InGaZnO4 in the amorphous phase, O atom (bonded to 1 In, 1 Ga and 2 Zn; to 1 In, 1 Ga and 1 Zn without the defect; 3.79 Å from the defect) at an O vacancy (charge +2; the missing O was bonded to 1 In, 1 Ga and 1 Zn; nearest metals In at 2.1 Å, Ga at 2.3 Å, Zn at 2.4 Å, In at 3.0 Å and In at 3.4 Å) / HSE06 on r²SCAN geometries (remark: such values missed their lab check; a learned potential made the glass) / electric quadrupole coupling constant C_Q of the O-17 nucleus: 3.82 MHz